Calculated properties

formula & space group & case & method & remark & DFT-r2SCAN energy of side-by-side H2 dissociation products [eV] \\
\hline
ruthenium zinc silicide (Ru4Zn2Si3) & R-3m & (0001) surface plane & r²SCAN & on (0001), next to Ru and Zn & -1.05 \\
SrReO4 & I41/a & (001) surface & r²SCAN & on (001), next to O and Re & 0.64 \\
Ba7Nb6O21 & R-3m & (0001) surface & r²SCAN & on (0001), next to Nb and O & 1.78 \\
Li4MgO3 & Imm2 & (010) surface & r²SCAN & on (010), next to Li and O & -0.37 \\
Mg9Ni4Cu5Sb9 & I-4m2 & (110) surface & r²SCAN & on (110), next to Cu and Mg & -0.61 \\
Th5Be4Ga2Ge2Si3(0001) & P-6m2 & - & r²SCAN & on (0001), next to Ga & 0.03 \\
Sc2Hf5Tl2Al2C4(0001) & P-3m1 & - & r²SCAN & on the Sc side of (0001), next to Sc & -2.20 \\
Co4GeP3 & P21/m & (11-2) surface & r²SCAN & on (11−2), next to Co & -0.13 \\
RhAs & Pnma & (011) surface & r²SCAN & on (011), next to Rh & 0.36 \\
magnesium rhodium copper antimonide (Mg2RhCuSb2) & I-42d & (110) surface plane & r²SCAN & on (110), next to Mg and Rh & -0.58 \\
Re2OsGeAs6 & I4/mmm & (112) surface & r²SCAN & on (112), next to Os & -0.69 \\
yttrium rhodium germanide (YRhGe2) & Cmcm & (131) surface plane & r²SCAN & on (131), next to Rh and Y & -0.29 \\
gallium arsenide (Ga38As33) & P31m & (10-10) surface plane & r²SCAN & on the second side of (10−10), next to As and Ga & -0.63 \\
rubidium chromium oxide (RbCr3O5) & P21/m & (001) surface plane & r²SCAN & on (001), next to Cr & 1.33 \\
Chevrel-phase Mo3Te4(10-11) & - & - & r²SCAN & on (10−11), next to Mo and Te & 0.22 \\
strontium oxide (SrO) & R-3m & (01-12) surface plane & r²SCAN & on (01−12), next to O and Sr & -0.70 \\
intermetallic Co3CuGa4(001) & P4/mmm & - & r²SCAN & on (001), next to Cu and Ga & -0.69 \\
Ba20OTe19(001) & P-1 & - & r²SCAN & on (001), next to Ba and O & -0.72 \\
magnesium manganese scandium sulfide (MgMnSc4S8) & F-43m & (110) surface plane & r²SCAN & on (110), next to Mn, S and Sc & 0.80 \\
OsSbTe(100) & P21/c & - & r²SCAN & on (100), next to Os & -0.89 \\
Co2GeSe(110) & Pmc21 & - & r²SCAN & on (110), next to Co and Ge & -0.08 \\
intermetallic Y2NiBi2(01-18) & R3m & - & r²SCAN & on the second side of (01−18), next to Ni and Y & -0.91 \\
titanium nickel copper hydride (TiNi15Cu14H16) & P1 & (001) surface plane & r²SCAN & on the TiNi4H5 side of (001), next to Ni and Ti & -0.02 \\
gallium bismuth arsenide (Ga8BiAs7) & F-43m & (110) surface plane & r²SCAN & on the GaAs side of (110), next to As and Ga & 0.29 \\